DFT results

A (001)-oriented surface of Ag$_{3}$Au$_{2}$ (Immm) (t$_{film}$ = 7.2 Å) was studied in DFT-LDA, where its work function equals 4.6 eV.